Calculated properties

Calculations on Be on B's site at the perfect screw dislocation in boron nitride (F-43m, no. 216) (b = 1/2⟨110⟩, line direction ⟨110⟩, lowest-energy core structure found, one defect per 10.2 Å of line) with HSE06 on r²SCAN geometries (remark: not checked against measurements) yield a stable q (core site, EF − EV = Eg/2) of -1 e, a thermodynamically stable defect charge state in bulk, midgap Fermi level of -1 e and a bulk defect level (0/-1) above Ev of 0.23 eV. With HSE06 on r²SCAN geometries, we obtain for interstitial Au in a-SiN:H with 20 at.% H (EF halfway between the valence and conduction band edges) (remark: not checked against measurements; the glass is a bond-switching model; no lower charge was tried; the guest binds to a flaw of the glass in some cells) a charge state with the lowest formation energy of 1 e. Calculations on an extra Y atom in organosilicate glass (SiCOH) with one methyl group to three Si (Fermi level at mid-gap) with DD-PBE0 on r²SCAN geometries (remark: not checked against measurements; the glass is a bond-switching model; a higher charge may be more stable) yield a charge state with the lowest formation energy of 1 e. Calculations on an extra Ca atom in amorphous HfO2 (Fermi level at mid-gap) with r2SCAN meta-GGA (remark: not checked against measurements; a learned potential made the glass) yield a charge state with the lowest formation energy of 2 e.